Simulation summary

PW91 predicts that ordered Ge0.25Si0.75O2 (P2/m, #10) (-2.4% [100] uniaxial strain) has a calculated minimum direct energy gap of 4.037 eV.